Computed values

Calculations on Pb4SnSe2Te3 in R3m (-4.5% biaxial strain in the (0001) plane, other dimensions held) with GFN1-xTB (tight binding) yield a strain energy E_s of 76.00 meV per atom and an average in-plane stress (tensile positive) of -10.42 GPa.

With PET-OMat-S (machine-learned potential), we obtain for Fe4Nb in I4/mmm, no. 139 a ΔH_f of 0.00 eV/atom.

Calculations on Ag3CuMgSc in R3m, no. 160 with hybrid DFT (HSE06) yield a mean atomic volume of 18.4 Å^3/atom.

With rev-vdW-DF2, we obtain for BiBr6CdIn in P312, no. 149 (remark: doubtful: it includes the strain energy of another functional's geometry) a ΔH_f of -0.97 eV/atom.

With PET-OMat-S (machine-learned potential), we obtain for C2CaFe2La in Imma, no. 74 a ΔH_f of -0.18 eV/atom.

Calculations on SrGe2Se3 in P-3m1 with DFT (LDA) yield an orientationally averaged effective hole mass (harmonic average) of 0.255 m_e, a shear modulus (VRH average) of 39.19 GPa, a Young's modulus (Voigt–Reuss–Hill average) of 97.18 GPa, a second-order elastic constant C11 of 108.4 GPa and a second-order elastic constant C12 of 26.90 GPa.

With DFT (PBEsol), we obtain for I6RbSbZn in P312, no. 149 (remark: without LO-TO splitting) a highest-frequency Γ mode without LO–TO splitting of 159 cm-1.

With DFT (LDA), we obtain for AlIn2Sb3 in P3m1, no. 156 (on the lattice of In2GaSb3) a calculated energy band gap of 0.21 eV.

Calculations on AlAsGa2P2 in P-3m1, no. 164 with DFT (PBEsol) yield a mean atomic volume of 17.1 Å^3/atom.

As measured, NaYS2 (R-3m) has a = 3.968, c = 19.89 Å (α-NaFeO2 type, X-ray diffraction). With DFT (r2SCAN), we obtain for NaYS2 in R-3m a density ρ of 3.239 g cm⁻³, an average nearest-neighbour interatomic distance of 2.788 Å, a cell length a of 3.972 Å, a lattice constant c of 19.81 Å and a mean distance between the yttrium site and the 6 closest atoms of 2.748 Å.

With hybrid DFT (HSE06), we obtain for Na2LiO3 in Cm a calculated energy band gap of 3.60 eV.

With hybrid DFT (HSE06), we obtain for B19 PtV in Pmma, no. 51 (+3% uniaxial strain along [001]) a calculated energy band gap of 0.00 eV.

Calculations on Sn4S7Se in R3m with MGGAC yield a m_e* of 0.43 m_e.

With MS-PBEl, we obtain for Ga2Hg2Sr in I4/mmm, no. 139 a calculated energy band gap of 0.00 eV.

With DFT (PBEsol), we obtain for S2SeTeZn4 in Pm, no. 6 (+1.6% uniaxial strain along [100]) (remark: without LO-TO splitting) a highest-frequency Γ mode without LO–TO splitting of 307 cm-1.

With HISS, we obtain for Hf2N3Ru in Immm, no. 71 an electronic DOS in a window of about ±0.2 eV centered on the Fermi energy of 0.180 states/eV per atom.

Calculations on CaGaGePd in R3m, no. 160 with r2SCAN+D3(BJ)-ATM yield an in-plane ρλ product of 12.49 10⁻¹⁶ Ω m² and a ρλ along the c-axis of 18.52 10⁻¹⁶ Ω m².

With WC, we obtain for Zn5S4Te in R3m (at 3 GPa) a mean atomic volume of 20.4 Å^3/atom.

Calculations on Cd3SnS2Te2 in P3m1 (at 6 GPa) with DFT (PBEsol) (remark: without LO-TO splitting) yield a highest-frequency Γ mode without LO–TO splitting of 296 cm-1.

With DFT (r2SCAN), we obtain for Rb2Li4PSb in Pmm2 (on the lattice of Cs2Li4PSb) (remark: without LO-TO splitting) a highest-frequency Γ mode without LO–TO splitting of 436 cm-1.

Calculations on Al5GaP6 in Pmm2, no. 25 with DFT (r2SCAN) yield a polycrystalline transverse sound velocity of 4.488 km s⁻¹ and a Debye temperature from elastic constants of 542.8 K.

With HSE03, we obtain for Al5Mo in Amm2, no. 38 (remark: without LO-TO splitting) a highest-frequency Γ mode without LO–TO splitting of 356 cm-1.

Calculations on Ca3NaZn2 in P4mm, no. 99 (on the lattice of SrCa3Zn2) with DFT (PBEsol) yield an electronic DOS in a window of about ±0.2 eV centered on the Fermi energy of 0.761 states/eV per atom.

With DFT (LDA), we obtain for CaScZn4 in Pmmm, no. 47 an electronic DOS in a window of about ±0.2 eV centered on the Fermi energy of 0.560 states/eV per atom.